{"formula": "LiMg2InTe4", "sg": "Cmc21", "xc": "r2SCAN+rVV10", "net magnetic moment μ [μB/atom]": 0.00}
{"formula": "monoclinic LuBO3", "sg": "P21", "xc": "r2SCANh", "formation energy per atom [eV per atom]": -3.25}
{"formula": "trigonal MnLi5O6", "sg": "P-3", "xc": "r2SCAN+U", "calculated bandgap [eV]": 2.16}
{"formula": "monoclinic SnNiLa2O6", "sg": "P21/c", "xc": "r²SCAN", "maximum local moment m_max [Bohr magnetons]": 1.65, "magnetisation μ0M [T]": 0.00, "energy of the lowest non-ferromagnetic order relative to the ferromagnetic state [meV per magnetic atom]": -8}
{"formula": "tetragonal Bi2Co2Cs", "sg": "I4/mmm", "case": "double counting: fixed, kelvin: 600", "xc": "PBEsol+DMFT at 600 K with a fixed double counting", "magnetic-ion contribution to the states at the poorer edge of the DMFT gap (0 if there is no gap or a wide band sets it) [%]": 0.0}
{"formula": "CsZrVF7", "sg": "Cmcm", "xc": "r²SCAN", "net magnetic moment μ [μB/atom]": 0.00}
{"formula": "CoO(OH)", "sg": "Cmc21", "xc": "r2SCAN+U+rVV10", "formation energy per atom [eV per atom]": -1.15}
{"formula": "monoclinic NdSbO4", "sg": "P21/c", "xc": "r2SCAN+rVV10", "remark": "4f moments left out", "net magnetic moment μ [μB/atom]": 0.00}
{"formula": "orthorhombic Ni3K2S4", "sg": "Fddd", "case": "start: r²SCAN", "xc": "G₀W₀@r2SCAN", "minimum direct G0W0 band gap (r2SCAN starting point) [eV]": 1.63, "offset of the smallest direct gap above the band gap in G0W0 starting from r2SCAN [eV]": 0.11}
{"formula": "tetragonal CoLaGe", "sg": "P4/nmm", "case": "non-spin-polarized", "xc": "r²SCAN", "theoretical density [g cm⁻³]": 7.25, "cohesive energy [eV per atom]": 4.72, "DOS at the Fermi level [per eV per atom]": 0.73}
{"formula": "CsNaGeF6", "sg": "F-43m", "xc": "r²SCAN", "incompressibility [GPa]": 30}
{"formula": "spinel Sc2MgSe4", "case": "gap: G0W0, wavelength: 480, thickness: 500", "xc": "an independent-particle absorption spectrum (r2SCAN+rVV10, shifted to G0W0's gap)", "calculated optical absorption edge minus bandgap [eV]": 0.33, "refractive index at 480 nm": 2.69, "Δn at 480 nm": 0.000}
{"formula": "trigonal Sn2AuCs3O3", "sg": "P-3m1", "xc": "DD-r2SCANH with spin-orbit coupling", "Eg^dir − Eg (DD-r2SCANH) [eV]": 0.00}
{"formula": "Sr4FeO5", "sg": "Pmmm", "xc": "r²SCAN", "theoretical density [g cm⁻³]": 5.08, "energy above the lowest-energy combination of other phases [meV atom⁻¹]": 37, "cohesive energy [eV per atom]": 5.28}
{"formula": "monoclinic CrMgO2", "sg": "C2/m", "xc": "r2SCAN+U", "V/N [Å³/atom]": 10.2}
{"formula": "monoclinic IrBiLaO6", "sg": "P21", "xc": "r²SCAN", "calculated minimum direct energy gap [eV]": 0.72}
{"formula": "trigonal CrSCl", "sg": "P3m1", "xc": "r2SCAN+rVV10", "theoretical density [g cm⁻³]": 3.36, "energy above the lowest-energy combination of other phases [meV atom⁻¹]": 12, "cohesive energy [eV per atom]": 4.00}
{"formula": "trigonal Sn2MnNaS6", "sg": "P312", "xc": "PBE", "V/N [Å³/atom]": 24.1}
{"formula": "hexagonal PdY2Si3", "sg": "P6/mmm", "xc": "r²SCAN", "incompressibility [GPa]": 110}
{"formula": "hexagonal RuThP", "sg": "P63/mmc", "xc": "r2SCAN+rVV10", "V/N [Å³/atom]": 19.5}
{"formula": "layered Li2MnO3", "sg": "C2/m", "xc": "r²SCAN", "theoretical density [g cm⁻³]": 3.95, "energy above the lowest-energy combination of other phases [meV atom⁻¹]": -91, "cohesive energy [eV per atom]": 4.74, "lab value": "density = 3.9 g/cm³ (monoclinic)"}
{"formula": "monoclinic GaCr5", "sg": "C2/m", "xc": "HSE06+D3", "calculated minimum direct energy gap [eV]": 0.72, "theoretical density [g cm⁻³]": 6.77}
{"formula": "cubic Ni4MgGd", "sg": "F-43m", "xc": "r²SCAN", "net magnetic moment μ [μB/atom]": 1.06}
{"formula": "tetragonal Ru2YB2", "sg": "I4/mmm", "xc": "r²SCAN", "net magnetic moment μ [μB/atom]": 0.00}